Q: What does DFT (LDA) give for a van der Waals stack of 3 MoSe$_2$ monolayers arranged as AbA/BcB/CbC (atomic planes listed from the bottom, A/B/C for anions and a/b/c for cations) (remark: not checked against measurements; the LDA lacks long-range dispersion)?
A: The binding energy per interface between layers is 13.32 meV Å⁻².

Task: estimate the r2SCAN+rVV10 result for a 4-layer stack of InSe in AbbA CaaC AccA CbbC stacking (atomic planes listed from the bottom, A/B/C for anions and a/b/c for cations) (remark: not checked against measurements).
Answer: binding energy per interface between layers 14.86 meV Å⁻², ΔV (top vacuum − bottom vacuum) 0.0 mV and OOP 2D polarization (positive when pointing up) 0.000 pC/m

Task: estimate the rev-vdW-DF2 result for a bilayer of GaSe-type Ga2SSe (Se-Ga-Ga-S from the bottom) on H-MoTe2 sliding from AbA BaaB to AbA CbbC stacking (sites lettered from the bottom, anions in capitals, strained to a common lattice) (remark: not checked against measurements; sensitive to the choice of valence shells).
Answer: interlayer binding energy (in AbA BaaB stacking) 19.32 meV/Å², sliding barrier (out of AbA BaaB stacking) 23.32 meV per unit cell, sliding barrier per area (out of AbA BaaB stacking) 2.075 meV/Å², sliding barrier (out of AbA CbbC stacking) 7.29 meV per unit cell and peak interlayer shear stress (out of AbA BaaB stacking) 423 MPa

Q: What does rev-vdW-DF2 give for a parallel bilayer of GaSe-type AlTe on InSe sliding from AbbA BccB to AbbA CaaC stacking (stacking listed bottom to top, anions in uppercase, layers strained to a common in-plane lattice constant) (remark: not checked against measurements; sensitive to the choice of valence shells)?
A: The interlayer binding energy (in AbbA BccB stacking) is 16.14 meV/Å², the sliding barrier (out of AbbA BccB stacking) is 19.66 meV per unit cell, the sliding barrier per area (out of AbbA BccB stacking) is 1.376 meV/Å², the sliding barrier (out of AbbA CaaC stacking) is 18.69 meV per unit cell and the peak interlayer shear stress (out of AbbA BccB stacking) is 291 MPa.

Q: What does r2SCAN+rVV10 give for a vertical stack of monolayer InSe (top) and polar monolayer α-In$_2$Se$_3$ (bottom) (1×1/1×1 stack, matching strain applied to the polar layer, its 6-fold side facing InSe and its polarization P pointing away) (remark: not checked against measurements)?
A: The interlayer binding energy is 15.60 meV Å⁻², the interlayer distance between facing atomic planes is 3.070 Å, the electrostatic potential step ΔV (upper minus lower vacuum) is -1.280 V and the interlayer electron transfer (polar layer → InSe) is -1.99 ×10¹² cm⁻².

Q: What does rev-vdW-DF2 give for a bilayer of MoSSe (Se-Mo-S from the bottom) on MoSe2 sliding from AbA BaB to AbA CbC stacking (sites lettered from the bottom, anions in capitals, strained to a common lattice) (remark: not checked against measurements; sensitive to the choice of valence shells)?
A: The interlayer binding energy per unit area in the AbA BaB configuration is 23.00 meV Å⁻², the interlayer sliding barrier starting from the AbA BaB configuration is 29.64 meV per unit cell, the barrier height per area ΔE/A for sliding out of AbA BaB stacking is 3.222 meV Å⁻², the energy barrier to leaving the AbA CbC stacking order by sliding is 3.19 meV per unit cell and the maximum interlayer shear traction on sliding away from AbA BaB stacking is 659 MPa.

Q: What does DFT (LDA) give for AbA/BcB/AbA/CaC/AbA-stacked 5-layer WS$_2$ (atomic planes listed from the bottom, A/B/C for anions and a/b/c for cations) (remark: not checked against measurements; the LDA lacks long-range dispersion)?
A: The binding energy per interface between layers is 12.09 meV Å⁻².

Task: estimate the DFT (LDA) result for a 4-layer stack of BN in Ab Bc Ca Ac stacking (atomic planes listed from the bottom, A/B/C for anions and a/b/c for cations) (remark: not checked against measurements; the LDA lacks long-range dispersion).
Answer: binding energy per interface between layers 10.18 meV Å⁻²

Q: What does rev-vdW-DF2 give for a stack of α-In2Se3-type Ga2Se3 (fourfold side down), α-In2Se3-type Ga2Se3 (fourfold side down) and α-In2Se3-type Ga2Se3 (fourfold side up) (bottom to top) in AbBcA BcCaB CbAaC stacking (atomic planes listed from the bottom, A/B/C for anions and a/b/c for cations) (remark: not checked against measurements; rough, as the gap is nearly or fully closed)?
A: The binding energy per interface between layers is 17.40 meV Å⁻², the ΔV (top vacuum − bottom vacuum) is -785.6 mV and the OOP 2D polarization (positive when pointing up) is -6.956 pC/m.

Task: estimate the r2SCAN+rVV10 result for 8-layer 3R-MoS$_2$ (AbA BcB CaC AbA BcB CaC AbA BcB) (atomic planes listed from the bottom, A/B/C for anions and a/b/c for cations) (remark: not checked against measurements).
Answer: binding energy per interface between layers 22.23 meV Å⁻²

Task: estimate the DFT (LDA) result for 3L MoS$_2$/WS$_2$/MoS$_2$ (AbA BcB AbA, bottom → top) (stacking listed bottom to top, anions in uppercase, layers strained to a common in-plane lattice constant) (remark: not checked against measurements; the LDA lacks long-range dispersion).
Answer: binding energy per interface between layers 12.24 meV Å⁻²

Task: estimate the DFT (LDA) result for a 3-layer stack of α-In2Se3 (fourfold side down) in AbBcA BaAcB AbBcA stacking (sites lettered from the bottom, anions in capitals) (remark: not checked against measurements; rough, as the gap is nearly or fully closed; the LDA lacks long-range dispersion).
Answer: binding energy per interface between layers 12.03 meV Å⁻²